First-principles data

crystal	symmetry	theory	remark	energy of mixing ΔE_mix (reference states: Sb4Te3 and As4Te3, both in space group R-3m) [meV per atom]
Sb2As2Te3	Pm	optB88-vdW	doubtful: it includes the strain energy of another functional's geometry	2.123